- free-standing (101) slab of polar orthorhombic (Pca21) ZrO2 with 8 cation layers, polar axis c, at -3% biaxial strain, with 1 × (OH⁻ added on the positive face and H⁺ added on the negative face) per 35 Å² cell: one-shot HSE06 on r2SCAN+rVV10 orbitals and geometries (remark: this method missed its lab check; sensitive to the arrangement of H; the k-mesh can miss a band edge) bulk-referenced ionization potential of the positively polarized surface 7.08 eV, ionization energy from the bulk VBM at the negative polar surface 7.15 eV
- unsupported (100) nanosheet comprising 6 cationic layers of orthorhombic Pbcn-HfO2, indexed on a 4.9 × 5.7 × 5.2 Å cell, bare: HSE06 on r2SCAN+rVV10 geometries (remark: this method missed its lab check; the k-mesh can miss a band edge) bulk-referenced ionization potential (average of the two surfaces) 8.87 eV